Calculated properties

2H-aluminum nitride, W at the Al position, charge +2, 1 unpaired electron, no free-carrier scattering, 1e20 defects/cm³, averaged over directions by r2SCAN + T-matrix and Boltzmann transport (remark: this method missed its lab check on dopants that give free carriers; leaves out scattering by the defect's spin or reorientation; the force constants are rough) → lattice thermal conductivity at room temperature with defect scattering from the mass difference only 122 W/(m K)
amorphous phase of In-Ga-Zn-O with 4:2:3 cation stoichiometry, O atom (neighbours Zn at 1.90 Å (which has 4 O), Zn at 1.95 Å (4 O), In at 2.00 Å (4 O); 2.76 Å from the defect) at an O vacancy holding one H (charge 0; as H on metal; the missing O was bonded to 3 In; nearest metals In at 2.0 Å, In at 2.0 Å, In at 2.3 Å, Zn at 2.8 Å and Zn at 3.0 Å) by LAK on r2SCAN geometries (remark: a learned potential made the glass; it may ionize in a larger cell; this form is never the stable one in HSE06) → s-projected atomic spin population (PAW sphere) 0.004 electrons, n$_{p}$↑ − n$_{p}$↓ within the atomic PAW sphere 0.071 electrons
hafnon (hafnium silicate), B at the Si position neighboring H in an interstitial position, charge +1, spin 1/2, about C1 symmetry, nucleus: Hf with 8 O at 2.05 to 2.33 Å, 2.33 Å from the atom with the most spin by PBEsol on HSE06 geometries (remark: the isotropic part lacks core polarization) → A$_{iso}$(¹⁷⁷Hf) -7.90 MHz, dipolar ¹⁷⁷Hf hyperfine coupling constant T (A∥ = a$_{iso}$ + 2T) -0.43 MHz
amorphous In$_{2}$O$_{3}$ (a-In$_{2}$O$_{3}$), O atom (neighbours In at 2.11 Å (which has 5 O), In at 2.14 Å (5 O), In at 2.33 Å (6 O), In at 2.39 Å (6 O); 2.53 Å from the defect) at an O vacancy (charge +2; the missing O was bonded to 3 In; nearest metals In at 2.3 Å, In at 2.3 Å, In at 2.6 Å, In at 3.0 Å and In at 3.5 Å) by LAK ΔSCF on r2SCAN geometries (remark: not checked against measurements; a learned potential made the glass; includes a lasting rearrangement of the glass; without the cell's charged background, about 0.2 eV higher per unit of positive charge) → XPS chemical shift ΔE$_{b}$ of the O 1s level relative to its mean in the defect-free film 0.21 eV
alpha-quartz silica [P3$_{2}$21], Mg at the Si position neighboring Li in an interstitial position, charge 0, spin 1/2, about C1 symmetry, nucleus: O with 2 Si at 1.60 to 1.63 Å, 2.53 Å from the atom with the most spin by r2SCAN on HSE06 geometries (remark: in a test radical the isotropic part was over 25% off the all-electron value) → isotropic ¹⁷O HFCC -11.7 MHz, ¹⁷O dipolar hyperfine coupling T (A∥ = a$_{iso}$ + 2T) -11.9 MHz
amorphous phase of In-Ga-Zn-O with 1:2:1 cation stoichiometry, Ga atom (with a share of the trapped electrons; neighbours O at 1.88, 1.97 and 2.03 Å; nearest metal Zn at 2.71 Å; 1.57 Å from the defect) at an O vacancy (charge 0; the missing O was bonded to 1 In, 1 Ga and 1 Zn; nearest metals Ga at 1.6 Å, Zn at 1.8 Å, In at 2.5 Å, Zn at 3.2 Å and Ga at 3.3 Å) by HSE06 on r2SCAN geometries (remark: such values missed their lab check; a learned potential made the glass) → ⁷¹Ga quadrupole coupling constant (C_Q) -27.3 MHz, electric-field-gradient (EFG) asymmetry η 0.56
amorphous In-Ga-Zn oxide (In:Ga:Zn = 5:1:6), In atom (bonded to 5 O; 3.82 Å from the defect) at an O vacancy with one H 2.5 Å away (charge -1; as H on metal; the missing O was bonded to 2 In and 2 Zn; the metals nearest to the vacant site are In at 1.6 Å, In at 1.9 Å, In at 2.5 Å, Zn at 2.5 Å and Zn at 2.8 Å) by DFT (r2SCAN) (remark: such values missed their lab check, which had only other elements; a learned potential made the glass; it may ionize in a larger cell; metals trap two of the electrons, and in HSE06 such forms are almost never as stable as charge +1; includes a lasting rearrangement of the glass) → quadrupole coupling constant C_Q of ¹¹⁵In 234 MHz, electric-field-gradient (EFG) asymmetry η 0.80
normal Ge-O bond in the near-interface region of the HfO$_{2}$/Ge(001) stack, 0.0 Å into the Ge from interface 1, the upper (001) face of Ge against HfO2, total charge 0, reaction: Ge-O + H2 → Ge-H + H-O by HISS (remark: one path at one site in one model; the bonds that change differ from those named; an end point may not be fully relaxed; the path dips below its end; not checked against measurements) → energy of the final state with respect to the neutral site plus free H$_{2}$ 0.24 eV